DFT results

Q: What does DFT-PBE give for Mg2AsH (space group P4/mmm)?
A: The formation energy is -0.41 eV per atom.

Q: What does LAK give for a sheet of MoW3S2Se6 (+3% biaxial strain in its plane) (remark: doubtful)?
A: The electron affinity is 4.16 eV.